PBEsol run on triclinic ScPd4Au5 (P-1, no. 2), (001) surface, 6.1 Å film finished: density of states within about 0.2 eV of the Fermi level = 0.343 states/eV per atom
LDA run on CaCu4Zn2, (101) film, about 8 Å thick (on the ordered crystal's own axes) finished: density of states within about 0.2 eV of the Fermi level = 0.432 states/eV per atom
OFR2 run on monoclinic Pd4Cu3In2 (C2/m, no. 12) finished: density of states within about 0.2 eV of the Fermi level = 0.368 states/eV per atom
HSE12s run on tetragonal Mo4BSi (P4/mcc, no. 124), (101) surface, 9.2 Å film finished: density of states within about 0.2 eV of the Fermi level = 0.367 states/eV per atom
HSE06 run on Ta2W2Mo (R-3m), (10-11) surface, 11.3 Å film finished: density of states within about 0.2 eV of the Fermi level = 0.553 states/eV per atom
optB88-vdW run on RhCoNiAl3 (P3m1), (11-20) surface, 6.1 Å film finished: density of states within about 0.2 eV of the Fermi level = 0.537 states/eV per atom, largest spin moment on one atom = 0.001 μB
r2SCAN+rVV10 run on orthorhombic Ti3Ir2NiInAl2 (Amm2, no. 38), (010) surface, 12.5 Å film finished: density of states within about 0.2 eV of the Fermi level = 0.736 states/eV per atom
rVV10 run on orthorhombic DySBr (Pmmn, no. 59), two-dimensional structure, 2 layers (remark: doubtful: the run may have ended in a false, metastable or unconverged electronic or spin state) finished: density of states within about 0.2 eV of the Fermi level = 1.263 states/eV per atom, spin polarisation near the Fermi level = -99.80 %
LDA run on rhombohedral Mg8Ag6Sn (R-3, no. 148), (10-11) surface, 12.8 Å film finished: density of states within about 0.2 eV of the Fermi level = 0.400 states/eV per atom
mBEEF run on CaScSb (I4/mmm), (001) surface, 16.0 Å film finished: density of states within about 0.2 eV of the Fermi level = 1.071 states/eV per atom
LDA run on monoclinic RuRhTe4 (P21/c, no. 14), (010) surface, 12.8 Å film finished: density of states within about 0.2 eV of the Fermi level = 0.477 states/eV per atom
SG4 run on tetragonal CaLaZn (I4mm, no. 107) finished: density of states within about 0.2 eV of the Fermi level = 0.902 states/eV per atom, mean Fermi velocity = 2.658 10⁵ m/s